ωB97M-V//ωB97X-D3(BJ) gives the gas-phase dissociation Se2⁺ → Se⁺ + Se (parent molecule: diselenium) (remark: not checked against measurements) a reaction energy for dissociation at 0 K of 3.98 eV.
ωB97M-V//ωB97X-D3(BJ) predicts that gas-phase cleavage of the parent ion CoF(CO)2⁺ into the fragment ion Co(CO)2⁺ and atomic F (remark: not checked against measurements) has a reaction energy for dissociation at 0 K of 3.06 eV.
ωB97M-V//ωB97X-D3(BJ) predicts that Cl⁻ formation from gas-phase GeCl2(OH)⁻ by neutral loss of GeCl(OH) (remark: not checked against measurements) has a reaction energy for dissociation at 0 K of 1.75 eV.
ωB97M-V//ωB97X-D3(BJ) gives the gas-phase dissociation GeH2(NMe2)⁺ → GeH(NMe2) + H⁺ (remark: not checked against measurements) a reaction energy for dissociation at 0 K of 8.64 eV.
ωB97M-V//ωB97X-D3(BJ) gives the gas-phase dissociation TaEtCl2⁻ → TaEtCl⁻ + Cl (remark: not checked against measurements; a ground state's spin is unsure) a reaction energy for dissociation at 0 K of 5.02 eV.
ωB97M-V//ωB97X-D3(BJ) gives Br⁻ formation from gas-phase BBrI⁻ by neutral loss of BI (remark: not checked against measurements) a reaction energy for dissociation at 0 K of 1.42 eV.
ωB97M-V//ωB97X-D3(BJ) gives the gas-phase dissociation AlMe2F⁺ → AlMe2 + F⁺ (remark: not checked against measurements) a reaction energy for dissociation at 0 K of 14.78 eV.
ωB97M-V//ωB97X-D3(BJ) gives F⁻ formation from gas-phase SiFClBrI⁻ by neutral loss of SiClBrI (remark: not checked against measurements) a reaction energy for dissociation at 0 K of 4.32 eV.
ωB97M-V//ωB97X-D3(BJ) gives the gas-phase dissociation Zr(NH2)3(NMe2)⁺ → Zr(NH2)2(NMe2)⁺ + NH2 (remark: not checked against measurements) a reaction energy for dissociation at 0 K of 2.66 eV.
ωB97M-V//ωB97X-D3(BJ) predicts that the gas-phase dissociation Ta(O)H(OiPr)2⁺ (rearranged) → Ta(O)H(OiPr)⁺ + OiPr (remark: not checked against measurements) has a reaction energy for dissociation at 0 K of 5.54 eV.
ωB97M-V//ωB97X-D3(BJ) gives the gas-phase dissociation MoOCl4⁺ → MoOCl3 + Cl⁺ (remark: not checked against measurements) a reaction energy for dissociation at 0 K of 4.63 eV.
ωB97M-V//ωB97X-D3(BJ) gives the gas-phase dissociation WOCl4(NHMe2)⁻ → WCl4(NHMe2) + O⁻ (remark: not checked against measurements) a reaction energy for dissociation at 0 K of 7.53 eV.